Calculated properties

a film of TiSi₂(010) [Cmcm] on hexagonal CdS(112̄0) was studied in r2SCAN+rVV10 with HSE06 band edges (remark: this method failed a lab check: a barrier's change between two metals on one substrate), where its Φ_Bn equals 0.0469 eV and its Φ_Bp equals 2.14 eV.
Within HSE06 with spin–orbit coupling, the Cd₀.₀₆₂₅Zn₀.₉₃₇₅O–Mg₀.₁₂₅Zn₀.₈₇₅O heterointerface grown on Mg₀.₂₅Zn₀.₇₅O(0001) is found to have a conduction band discontinuity ΔE_c (positive if higher in Mg₀.₁₂₅Zn₀.₈₇₅O) of 0.318 eV, a calculated band gap E_g of Cd₀.₀₆₂₅Zn₀.₉₃₇₅O of 2.29 eV and a calculated band gap E_g of Mg₀.₁₂₅Zn₀.₈₇₅O of 2.74 eV.
Within r2SCAN+rVV10, Fddd TiGe2(010) on P42/mnm FeGa3(111), fit 2 (remark: this method failed a lab check: work of separation) is found to have an interface separation energy of 2.16 J/m².
Within derived from HSE06 and from an estimate of the branch point (r2SCAN+rVV10), ordered Ga₀.₇₅Al₀.₂₅N in Pm is found to have a shifted charge neutrality level (CNL) relative to the CBM of -1.227 eV.
Within r2SCAN+rVV10 with HSE06 band edges, a film of cubic ScPd₃(110) on tetragonal AlInP₂(100) [zincblende (110)], fit 4 (remark: this method failed a lab check: a barrier's change between two metals on one substrate) is found to have a Φ_Bn of 1.23 eV and a Φ_Bp of 0.957 eV.
Within r2SCAN+rVV10, monolayer HfNCl stacked on monolayer PtTe₂ is found to have a binding energy between the layers of 12.6 meV Å⁻², an interlayer distance d of 3.61 Å and an interface dipole potential step of -0.151 eV.
Within r2SCAN+rVV10, Fm-3m K2SnCl6(110) on P4mm BaTiO3(110) is found to have an interface separation energy of 0.310 J/m², a shortest interatomic distance across the interface of 2.61 Å and an interfacial dipole energy of -0.352 eV.
Within r2SCAN+rVV10, Pm-3n Nb3Pt(100) on Fm-3m ScB12(100) is found to have an interface separation energy of 5.46 J/m², a shortest interatomic distance across the interface of 2.15 Å and a work function difference (Nb₃Pt minus ScB₁₂) of -0.656 eV.
R-3c Ti2O3(01-12) on Cm ScAl3N4(010) [wurtzite (11-20)] was studied in r2SCAN+rVV10, where its shortest interatomic distance across the interface equals 1.83 Å and its interfacial dipole energy equals 0.498 eV.
Within r2SCAN+rVV10, P-4m2 Si3Ge(210) [diamond structure (310)] on P-3m1 Ba3MgNb2O9(01-11) is found to have an interface separation energy of 1.45 J/m², a shortest interatomic distance across the interface of 1.68 Å and an interfacial dipole energy of 1.17 eV.
monolayer MoSi₂N₄ stacked on monolayer Mo₀.₇₅W₀.₂₅S₂ was studied in r2SCAN+rVV10 with HSE06 band edges, where its conduction band discontinuity ΔE_c (positive if higher in MoSi₂N₄) equals 0.515 eV.
a film of hexagonal La(0001) on monoclinic Cu₂SiSe₃(010) was studied in r2SCAN+rVV10 with HSE06 band edges (remark: this method failed a lab check: a barrier's change between two metals on one substrate), where its Φ_Bn equals 0.138 eV and its Φ_Bp equals 1.28 eV.